At the LDA level, Cs₂CaF₄(001) surface (space group I4/mmm) (14.7 Å thick film) shows an IP of 6.05 eV.
According to HISS, the (100) surface of Rb2NiCl5 (space group I4mm) (17.6 Å film) has an IP of 8.09 eV.
At the HSE06+D3(BJ) level, an ultrathin sheet of Mo₅S₇SeTe₂ (space group Cm) (2 ML) (remark: doubtful) shows an IP of 5.69 eV.
According to r2SCAN+D3(BJ), sodium cyanamide(100) surface (space group C2/m) (11.8 Å thick film) has an IP of 4.27 eV.
At the PBEsol level, BaSr₅O₆(010) surface (space group C2/m) (5.5 Å thick film) shows an IP of 2.82 eV.
At the HLE16 level, the (11-20) surface of MgHg2ZnTe4 (space group R3m) (6.8 Å film) shows an IP of 6.54 eV.
According to LDA, In₃Ga₂As₄Sb(010) surface (space group Cm) (6.4 Å thick film) has an IP of 5.10 eV.
According to HSEsol, N substituting for O (site 2 of 2) in a sheet of MoO2Cl2 (1 in 8) has an IP of 8.70 eV.
At the r2SCAN level, zinc telluride(100) surface (space group P4₂/mnm) (18.5 Å thick film) shows an IP of 5.55 eV. Experiment gives ZnTe (phase not stated) an ionisation energy of 5.76 eV (photothreshold).
At the HSEsol level, a (001) film of Rb2HgGeSe4 (about 14 Å thick (on the ordered crystal's own axes), with Te for the outermost Se) (remark: doubtful: the cells may differ in a second way, such as a distortion that only some of them made, so their differences needn't come from the stated change) shows an IP of 4.83 eV.
According to HSE06, neutral V_S (next to 2 As) in a sheet of AsS₂ (30-atom simulation cell) (remark: doubtful) has an IP of 6.03 eV.
At the HSE06 level, Ca₂AsH(100) surface (space group P4/nmm) (10.9 Å thick film) shows an IP of 3.19 eV.
At the r2SCAN+D3(BJ)-ATM level, lanthanum vanadate(001) surface (space group I4₁/a) (5.9 Å thick film) shows an IP of 7.08 eV.
According to HSE06, Zr₂N₂Se(101̄1) surface (space group P6₃/mmc) (12.2 Å thick film) has an IP of 6.06 eV.
According to LDA, an ultrathin sheet of InGa₅Se₂S₄ (space group Cm) (1-layer) (remark: doubtful) has an IP of 6.31 eV.
According to HISS, the (010) surface of lithium azide (LiN3) (space group C2/m) (8.2 Å film) has an IP of 7.03 eV.
At the MS2 level, an ultrathin sheet of HfS₂Cl₂ (space group C2/m) (2 ML) shows an IP of 6.30 eV.
At the LDA level, AgSbS(100) surface (space group Pnma) (18.5 Å thick film) shows an IP of 4.87 eV.
At the HSE06 level, Cu₂CdGeS₃Te(010) surface (space group Cm) (7.9 Å thick film) shows an IP of 6.20 eV.
At the LDA level, an ultrathin sheet of MoSSe (space group Pmmn) (2 ML) shows an IP of 5.63 eV.
According to r2SCAN+D4, CdZn₄S₅(010) surface (space group Imm2) (9.6 Å thick film) has an IP of 6.19 eV.
At the HSE06 level, Li₂TlMnBr₆(100) surface (space group P1̄) (10.4 Å thick film) (remark: doubtful: the cells may differ in a second way, such as a distortion that only some of them made, so their differences needn't come from the stated change) shows an IP of 7.38 eV.
According to WC, MgLa₂O₄(110) surface (space group Cmce) (7.5 Å thick film) has an IP of 4.45 eV.
At the PBEsol level, the (100) surface of CaAg2SiSe4 (space group I222) (10.6 Å film) shows an IP of 5.09 eV.